{"formula": "cubic C (carbon)", "sg": "No. 227", "case": "Pd at an interstitial site (Pdᵢ), growth conditions most conducive to defect formation", "xc": "r²SCAN with HSE06 band edges", "formation energy in the +2 charge state with the Fermi level at the valence band maximum [eV]": 21.62, "formation energy in the +1 charge state with the Fermi level at the valence band maximum [eV]": 21.75, "formation energy in the 0 charge state with the Fermi level at the valence band maximum [eV]": 22.63, "formation energy in the -1 charge state with the Fermi level at the valence band maximum [eV]": 26.44}
{"formula": "rhombohedral Ga₂MgMnO₆(112̄0) slab", "sg": "No. 146", "case": "O-terminated, with O and O beneath, from the bulk band edges", "xc": "HSE06 hybrid DFT", "CBM depth below vacuum [eV]": 4.13}
{"formula": "BaCuScSe3", "sg": "Cmcm", "case": "(100) surface, ending in BaCuScSe3 over BaCuScSe3", "xc": "r2SCAN meta-GGA", "scalar surface stress ½ Tr f (positive if tensile) [N/m]": 0.7}
{"formula": "orthorhombic diantimony trisulfide", "case": "neutral S vacancy (V(S)), 4c site (0.05, 0.25, 0.62), under S-rich conditions", "xc": "r²SCAN+rVV10", "E_f [eV]": 1.72}
{"formula": "C14H14Br2N4Pb", "sg": "P2/c", "xc": "r²SCAN+rVV10", "exfoliation energy (E_exf) [meV Å⁻²]": 12.8, "exfoliation energy per atom [meV atom⁻¹]": 25, "monolayer IP [eV]": 4.93}
{"formula": "xenotime-type holmium(III) arsenate", "case": "As vacancy (V(As))", "xc": "r²SCAN with HSE06 band edges", "zero-phonon line (ZPL) for hole capture at q = 0 [eV]": 3.13, "reorganization energy for hole capture by the q = 0 defect [eV]": 2.14, "free-to-bound emission peak (radiative hole capture, initial q = 0) [eV]": 0.99, "emission FWHM at 300 K for hole capture in charge state 0 [eV]": 0.85}
{"formula": "cubic perovskite caesium calcium fluoride", "sg": "No. 221", "case": "S on the F site (S(F)), growth conditions most conducive to defect formation", "xc": "r²SCAN with HSE06 band edges", "remark": "further charges may be stable", "formation energy with the Fermi level at midgap [eV]": 2.66}
{"formula": "monoclinic BaO₉TeW₂(001) slab", "sg": "No. 4", "case": "O-terminated, with Te beneath, from the bulk band edges", "xc": "r2SCAN meta-GGA", "CBM depth below vacuum [eV]": 4.42}
{"formula": "monoclinic GeO₆S₂(010) slab", "sg": "No. 14", "case": "O-terminated, with O, S, O and Ge beneath, from the bulk band edges", "xc": "HSE06 hybrid DFT", "VBM depth below vacuum [eV]": 10.76}
{"formula": "tetragonal In₂Se₄Te(100) slab", "sg": "No. 87", "case": "Se-terminated, with Se and In₂Te beneath", "xc": "r²SCAN+rVV10", "energy of occupied surface states above the valence band maximum [eV]": 0.22, "scalar surface stress ½ Tr f (positive if tensile) [N/m]": 0.1}
{"formula": "Si2N2O", "sg": "Cmc21", "case": "vacancy of Si next to interstitial H", "xc": "PBE0", "remark": "the host may rearrange around v_Si–H_i(-1); the host may rearrange around v_Si(-2); v_Si can rearrange into a lower defect", "binding energy (V(Si) (q = -2) + Hᵢ (q = +1) ⇌ (V(Si)-Hᵢ) (q = -1), energy cost of separating the pair) [eV]": 3.52}
{"formula": "orthorhombic ZnGeN2", "sg": "Pna21", "case": "N on Ge's site", "xc": "r²SCAN with HSE06 band edges", "emission FWHM at 300 K for hole capture in charge state 0 [eV]": 0.41}
{"formula": "monoclinic BiTeI (bismuth tellurium iodide)", "sg": "No. 11", "case": "Bi-on-Te antisite (Bi(Te))", "xc": "HSE06 hybrid DFT", "remark": "further charges may be stable", "(3+/0) defect level above the top of the valence band [eV]": 0.35, "(3+/0) defect level below the bottom of the conduction band [eV]": 1.38, "(0/-) defect level above the top of the valence band [eV]": 0.58, "(0/-) defect level below the bottom of the conduction band [eV]": 1.15}
{"formula": "monoclinic CH₃NH₃AsO₂·H₂O(100) slab", "sg": "No. 4", "case": "terminated by a half-occupied layer of H, with a half-occupied layer of H, C (out of CN), N (out of CN), a half-occupied layer of H, a half-occupied layer of H and O beneath, from the bulk band edges", "xc": "r²SCAN+rVV10", "CBM depth below vacuum [eV]": -0.11}
{"formula": "triclinic B₂MoO₉Pr₂", "sg": "No. 2", "case": "Be on the B site (Be(B)), on the 2i (0.24, 0.75, 0.84) site", "xc": "HSE06 hybrid DFT", "remark": "4f levels left out", "(+/-) defect level above the top of the valence band [eV]": 1.41, "(+/-) defect level below the bottom of the conduction band [eV]": 3.33}
{"formula": "monoclinic ordered ZnTe₀.₅S₀.₅", "sg": "No. 8", "case": "Li on the Zn site (Li(Zn)), Wyckoff position 2a at (0.74, 0, 0.2), chemical potentials most favourable to the defect", "xc": "r²SCAN with HSE06 band edges", "formation energy in the 0 charge state with the Fermi level at the valence band maximum [eV]": 0.70, "formation energy in the -1 charge state with the Fermi level at the valence band maximum [eV]": 0.74}
{"formula": "orthorhombic Cd₄OS₃(110) slab", "sg": "No. 31", "case": "CdO-terminated, with Cd beneath, from the bulk band edges", "xc": "HSE06 hybrid DFT", "VBM depth below vacuum [eV]": 6.33}
{"formula": "beta-zirconium nitride bromide", "case": "Se on the Br site (Se(Br))", "xc": "r²SCAN+rVV10 with HSE06 band edges", "remark": "further charges may be stable", "(0/-) defect level above the top of the valence band [eV]": 0.69, "(0/-) defect level below the bottom of the conduction band [eV]": 1.68}
{"formula": "Zr5P2Te4", "sg": "R-3m", "xc": "r²SCAN+rVV10", "exfoliation energy (E_exf) [meV Å⁻²]": 23.5, "exfoliation energy per atom [meV atom⁻¹]": 27, "monolayer DOS at EF [per eV per atom]": 0.25, "single-layer work function Φ [eV]": 5.31, "layer thickness between outermost atomic planes [Å]": 17.23}
{"formula": "tetragonal InIr₄Sb₃Sr₂(101) slab", "sg": "No. 115", "case": "IrSb-terminated, with IrSb and IrSb beneath", "xc": "r2SCAN meta-GGA", "electron work function [eV]": 4.91}
{"formula": "monoclinic AlBaNbO₅", "sg": "No. 15", "case": "Ba vacancy (V(Ba)), growth conditions most conducive to defect formation", "xc": "r²SCAN with HSE06 band edges", "formation energy with the Fermi level at midgap [eV]": 1.63}
{"formula": "tetragonal Pd₅Ti₃(110) slab", "sg": "No. 123", "case": "Pd5Ti3-terminated, with Pd5Ti3 beneath", "xc": "r2SCAN meta-GGA", "Ti surface-atom displacement along the outward normal, referenced to the slab center [Å]": -0.06}
{"formula": "SrS3", "sg": "P-421m", "case": "P on S's site, site 2c at 0 0.5 0.19", "xc": "HSE06 hybrid DFT", "(+/0) defect level above the top of the valence band [eV]": 0.61, "(+/0) defect level below the bottom of the conduction band [eV]": 1.97, "(0/-) defect level above the top of the valence band [eV]": 0.99, "(0/-) defect level below the bottom of the conduction band [eV]": 1.59}
{"formula": "monoclinic MnO₈Pd₂Zn₂(311̄) slab", "sg": "No. 12", "case": "O-terminated, with O and PdO beneath, from the bulk band edges", "xc": "r2SCAN meta-GGA", "VBM depth below vacuum [eV]": 6.70}